Formula; System; Functional; Remark; Result
Mo(C6H6)2 on tetragonal MoSi2(112), Si-terminated, precovered with CH3 (4.8 nm⁻²); 1.65 nm² of surface per periodic cell; RPBE//rev-vdW-DF2; the same calculation in rev-vdW-DF2 missed its lab check on clean surfaces; "E_ads (negative if bound) 0.15 eV; coverage-induced change in adsorption energy from the clean surface (positive if weaker) -0.03 eV"
CH3OH adsorbed at Ru(10-15) with 2.4 nm⁻² of pre-adsorbed Me-amd; 1.69 nm² cell, Me-amd: N,N'-dimethylacetamidinate; optB88-vdW//rev-vdW-DF2; the same calculation in rev-vdW-DF2 missed its lab check on clean surfaces; E_ads (negative if bound) -0.78 eV
Si(OEt)4 adsorbed on fluorinated bixbyite In2O3(111), with 3.4 bridging F per nm²; undissociated, 0.56 molecules/nm²; ωB97M-V//r2SCAN+rVV10; "not checked against measurements; a bond of the surface opens"; adsorption energy E_ads (negative = exothermic) -2.26 eV
H2O2 on α-cristobalite SiO2(101) with 4.9 F/nm²; undissociated, 0.61 molecules/nm²; rev-vdW-DF2//r2SCAN+rVV10; not checked against measurements; adsorption energy E_ads (negative = exothermic) -0.32 eV
Sn(NMe2)4 adsorbed on amorphous HfO2 with 6.7 F per nm²; undissociated, 0.84 molecules/nm²; rev-vdW-DF2//r2SCAN+rVV10; "not checked against measurements; one small patch, and a learned potential made the glass; the surface is metastable, as it has a lower form"; adsorption energy E_ads (negative = exothermic) -2.41 eV
ClF3 adsorbed on GaN(0001) with NH2 on 3/4 of the top Ga atoms and NH3 on the remaining 1/4; undissociated, 0.95 molecules/nm²; HSE06-D3//r2SCAN+rVV10; "not checked against measurements; the slab has an unscreened polarization field; at best metastable, as a reacted form is lower in r2SCAN+rVV10"; adsorption energy E_ads (negative = exothermic) -0.65 eV
O2 adsorbed on Rh(211) precovered with 2.8 CH2CHCH2 per nm²; 1.07 nm² cell; r2SCAN+rVV10//rev-vdW-DF2; "the same calculation in rev-vdW-DF2 missed its lab check on clean surfaces; the slab's lower magnetic state isn't used"; E_ads (negative if bound) -1.86 eV
C2H2/NiAl(100) (Al-terminated); -; optB88-vdW//rev-vdW-DF2; the same calculation in rev-vdW-DF2 missed its lab check; "E_ads (negative if bound) -3.15 eV; energy of formation from CH4(g) and H2(g) 1.28 eV"
SiF4 on the clean bixbyite Y2O3(111) surface; undissociated, 0.52 molecules/nm²; rev-vdW-DF2//r2SCAN+rVV10; "not checked against measurements; at best metastable, as a reacted form is lower in r2SCAN+rVV10"; adsorption energy E_ads (negative = exothermic) -2.06 eV
AlCl3 adsorbate on the IrAl(110) slab with mixed Al–Ir termination and a pre-existing adlayer of 2.9 CH2CHCH2 units per nm²; 1.02 nm² of surface per periodic cell; r2SCAN+rVV10//rev-vdW-DF2; the same calculation in rev-vdW-DF2 missed its lab check on clean surfaces; "E_ads (negative if bound) -2.82 eV; coverage-induced change in adsorption energy from the clean surface (positive if weaker) -0.53 eV"
H2O2 adsorbed on Mo(110) with a precoverage of 4.5 N(CH3)2 nm⁻²; 1.12 nm² of surface per periodic cell; rev-vdW-DF2; this method missed its lab check on clean surfaces; E_ads (negative if bound) -0.34 eV
BCl3 on β-Si3N4(0001) with 6.0 Cl and 6.0 NH per nm²; undissociated, 0.67 molecules/nm²; ωB97M-V//r2SCAN+rVV10; not checked against measurements; adsorption energy E_ads (negative = exothermic) -0.32 eV
CO adsorbate on the CoAl(110) slab with mixed Al–Co termination and a pre-existing adlayer of 6.6 Al(CH3) units per nm²; 0.91 nm² of surface per periodic cell; rev-vdW-DF2; this method missed its lab check on clean surfaces; "E_ads (negative if bound) -1.74 eV; coverage-induced change in adsorption energy from the clean surface (positive if weaker) 0.56 eV"
AlH(CH3)2 adsorbate on RuAl(100) (Al termination) precovered with acetylacetonate at 2.5 nm⁻²; 1.61 nm² cell, acac: acetylacetonate; rev-vdW-DF2; this method missed its lab check on clean surfaces; E_ads (negative if bound) -1.52 eV
Al(CH3)2Cl on Al/Sc-terminated Al3Sc(111) in the presence of preadsorbed iodine (5.2 × 10¹⁴ atoms/cm²); 1.16 nm² of surface per periodic cell; rev-vdW-DF2; "this method missed its lab check on clean surfaces; the layer rearranges into a higher form than its reference, and a lower one may exist"; E_ads (negative if bound) -0.88 eV
CoCp(CO)2 adsorbed on Co/Si-terminated CoSi(100) precovered with 14.1 Si per nm²; 1.56 nm² of surface per periodic cell; optB88-vdW//rev-vdW-DF2; "the same calculation in rev-vdW-DF2 missed its lab check on clean surfaces; the surface itself rearranges"; "E_ads (negative if bound) -1.41 eV; coverage-induced change in adsorption energy from the clean surface (positive if weaker) 0.86 eV"